compound, theory, remark, thermochemical reaction threshold ΔE(0 K) [eV]
the gas-phase dissociative ionization e⁻ + Ru(MeCp) → Ru⁺ + MeCp + 2 e⁻, r2SCAN-D4//ωB97X-D3(BJ), not checked against measurements; an atom's spin-orbit lowering may be too small, 10.59
"dissociative (e,2e) reaction of gas-phase RhH2F leading to neutral RhH2 and the F⁺ ion", ωB97M-V//ωB97X-D3(BJ), "not checked against measurements; a species has a lower, rearranged form", 21.07